DFT results

Q: What does GGA-PBEsol give for a (11-20) slab of Ta2CS [R-3m] (film 8.1 angstroms in thickness)?
A: The surface energy is 2.33 J/m².

Task: estimate the DFT-LDA result for Hg2SSe [Pmc21].
Answer: computed band gap 0.00 eV

Task: estimate the GGA-PBEsol result for a (10-10) slab of ordered Hf0.5Zr0.5C [R-3m] (film 4.7 angstroms in thickness).
Answer: surface energy 4.22 J/m²

Q: What does PET-OMat-S+D3(BJ) (machine-learned potential) give for Mo4S2Se5Te [P3m1]?
A: The energy of formation is -0.70 eV per atom.

Q: What does PBE0@PBE give for a (0001) slab of hexagonal trilithium antimonide (film 8.3 angstroms in thickness)?
A: The electron affinity is 1.57 eV.
Experimentally, Li3Sb (hexagonal, P63/mmc) has an electron affinity of 2.9 eV (n-type photocathode).

Q: What does GGA-PBE give for Ru substituting for Al in A15 Mo3Al [Pm-3n] (1 in 8)?
A: The substitution energy is 1.73 eV.

Q: What does PET-MAD-S 1.6 (machine-learned potential) give for the Mo(Ti)^{0} defect in TiMoTe4 [P-6m2] (biaxially strained by +1.5% in the (0001) plane, supercell of 24 atoms, pure-element chemical potentials) (remark: doubtful: it includes the strain energy of another functional's geometry)?
A: The defect formation energy is 1.48 eV.

Q: What does GGA-PBE give for the v(N)^{0} defect in WC-type niobium mononitride (supercell size: 54 atoms)?
A: The density of states within about 0.4 eV of the Fermi level is 0.199 states/eV per atom.

Task: estimate the DFT-LDA result for a sheet of MoSeTe [P63mc] (4 layers) (remark: doubtful: the k-points may have missed a band edge, or a crossing of bands).
Answer: ionization potential 3.68 eV

Task: estimate the GGA-PBE result for ordered Zr0.25Ti0.75O2 [Cmmm].
Answer: lattice constant a 6.625 Å, lattice constant b 6.684 Å, lattice constant c 6.094 Å, density 4.465 g/cm³, mean distance to the nearest neighbour 1.975 Å and shortest distance between two atoms 1.948 Å

Task: estimate the optB86b-vdW result for the v(Se)^{0} defect (site 4 of 4) in MnSb2Se4 [P-1] (vs. pure elements, 28 atoms/cell) (remark: not the ground state; doubtful: it includes the strain energy of another functional's geometry).
Answer: defect formation energy 1.91 eV

Task: estimate the DFT-LDA result for a (110) slab of TiGeSi [F222] (film 8.5 angstroms in thickness).
Answer: work function 4.12 eV

Q: What does AM05 give for the Ni(i)^{0} defect in Co3NiSi8 [I4/mmm] (supercell size: 24 atoms)?
A: The density of states within about 0.4 eV of the Fermi level is 0.235 states/eV per atom.

Q: What does GGA-PBE give for a (100) slab of CoAgSn2 [Pmn21] (film 5.8 angstroms in thickness)?
A: The density of states within about 0.2 eV of the Fermi level is 0.838 states/eV per atom.

Q: What does PET-OMAD-S+D3(BJ) (machine-learned potential) give for ordered Cd0.5Zn0.5Cl2 [C2/m]?
A: The volume is 21.6 Å³ per atom.

Task: estimate the GGA-PBE result for VRuCoNiSi8 [Cm].
Answer: density 4.859 g/cm³, mean distance to the nearest neighbour 2.337 Å, lattice constant a 14.45 Å, lattice constant b 3.698 Å, lattice constant c 6.404 Å and β of the conventional cell 99.13 °

Q: What does AM05 give for Zr4C3N [Pm-3m]?
A: The computed band gap is 0.00 eV.

Task: estimate the GGA-PBEsol result for the (11-20) surface of BaSn5 [P6/mmm] (5.3 Å film).
Answer: surface energy 0.45 J/m²

Q: What does GGA-PBEsol give for BAlAsSb [Cm]?
A: The mean distance from B to its 4 nearest neighbours is 2.279 Å.

Task: estimate the r²SCAN result for CaSiGe [R3m].
Answer: density of states within about 0.2 eV of the Fermi level 0.188 states/eV per atom and mean Fermi velocity 4.088 10⁵ m/s

Task: estimate the r²SCAN result for Sc substituting for Ba in BaH2 [Pnma] (1 in 8).
Answer: largest spin moment on one atom 0.043 μB

Q: What does PET-OMat-S (machine-learned potential) give for a neutral N interstitial in rock-salt HfN [Fm-3m] (32-atom cell, N-rich)?
A: The defect formation energy is 2.84 eV.

Task: estimate the DFT-LDA result for a (111) film of Ni (nickel) (thickness of about 10 Å, with substitution of the outermost Ni by Au).
Answer: density of states within about 0.2 eV of the Fermi level 1.302 states/eV per atom, spin polarisation near the Fermi level -71.88 % and largest spin moment on one atom 0.672 μB

Task: estimate the GLLB-SC result for ordered Sn0.1Ge0.1Si0.8C [C222] (remark: doubtful).
Answer: hole mass (harmonic mean over directions) 0.525 m_e

Task: estimate the PBE+D3 result for a (001) slab of LiAg2 [P2/m] (film 13.5 angstroms in thickness).
Answer: surface energy 1.21 J/m²

Task: estimate the HSE result for ordered Mg0.6Zn0.1Cd0.3O [Pm] (remark: doubtful: it includes the strain energy of another functional's geometry).
Answer: energy of mixing from Mg3Zn2O5 and Mg3Cd2O5 in the R-3m structure 13.20 meV/atom

Q: What does SCAN give for the v(I)^{0} defect in ordered Rb0.5K0.5Br0.5I0.5 [P4/mmm] (vs. pure elements, 32 atoms/cell) (remark: doubtful: it includes the strain energy of another functional's geometry)?
A: The defect formation energy is 3.98 eV.

Q: What does GGA-PBEsol give for a (010) slab of ordered Sn0.5Si0.5O2 [Cmmm] (film 12.9 angstroms in thickness)?
A: The ionization potential is 7.32 eV.

Task: estimate the GFN1-xTB (tight binding) result for ordered In0.25Ga0.75N [P-43m].
Answer: energy of mixing from InN and GaN in the F-43m structure -50.89 meV/atom

Q: What does GGA-PBE give for PtPdNi2 [Pmmm]?
A: The density of states within about 0.2 eV of the Fermi level is 1.501 states/eV per atom, the spin polarisation near the Fermi level is -66.40 % and the largest spin moment on one atom is 0.799 μB.

Task: estimate the GGA-PBE result for the (111) surface of Li2O [Fm-3m] (13.4 Å film).
Answer: ionization potential 3.94 eV

Q: What does PBE+D3(BJ) give for a sheet of Sc2Bi2As3I3 [C2/m] (1 layer)?
A: The mean distance to the nearest neighbour is 2.792 Å, the height between the outermost atoms is 7.241 Å, the lattice constant a is 3.995 Å and the lattice constant b is 7.551 Å.